DFT results

formula & space group & system & theory & result \\
\hline
V₂S₃Se & P3m1, no. 156 & in the Cr₂S₃Se lattice & DFT-LDA & net magnetic moment μ 0.00 Bohr magnetons per atom \\
Pd₃AgCu₂Au₂ & R3m, no. 160 & - & SevenNet-0 (machine-learned potential) & lowest optical phonon frequency at Γ (imaginary shown as negative) 46.99 cm^-1 \\